First-principles data

DFT-r2SCAN gives Nb segregant at the Ti-terminated Rh(111)/TiN(111) coincidence interface (1 solute per 1.00 nm², 16:13 surface unit cell match, twist angle 13.9°, TiN strain -0.4% and -0.4%) (remark: not checked against measurements; an idealized interface, with no sites tried inside the TiN; the conductor would break within itself first) a solute free-surface segregation energy, Rh fracture surface vs bulk Rh substitutional site (negative if favourable) of -0.32 eV.
DFT-r2SCAN gives V at the coincidence interface of Rh(111) with Al-terminated α-Al2O3(0001) (one solute atom per 0.75 nm², matched at 3:1 surface cells, rotated by 30°, Al2O3 strained by -2.2% and -2.2%) (remark: not checked against measurements; an idealized interface, with no sites tried inside the Al2O3; the cell's two interfaces act on each other across the thin layer; the host has moments that may be an artifact) a solute free-surface segregation energy, Rh fracture surface vs bulk Rh substitutional site (negative if favourable) of -0.42 eV.